Crystal	Symmetry	Theory	Remark	ΔE (vs. Imma phase) [meV/atom]
cubic barium metaplumbate	-	GGA-PBEsol	-	25.05
VS2	Pa-3	GGA-PBE	doubtful: it includes the strain energy of another functional's geometry	-50.37
rhombohedral LaAlO3	R-3c	r²SCAN	doubtful: it includes the strain energy of another functional's geometry	0.03
tetragonal perovskite strontium stannate	-	rigid-ion Morse (force field)	-	0.13